DFT results

According to r²SCAN, LaPdIn2 in Cmcm, No. 63 has a net moment of 0.0 μB per atom. At the r²SCAN+rVV10 level, NaScS2 in R-3m, No. 166 shows a lowest optical vibration at Γ of 152 cm⁻¹ and a highest vibration at Γ, with the longitudinal shift of 390 cm⁻¹. At the time-dependent LDA level, boron thiophosphate in I222, No. 23 shows a main peak of electron energy loss by TDDFT of 19.9 eV. According to HSE, scheelite-type PbThV2O8 in I-4, No. 82 has a calculated band gap of 3.5 eV.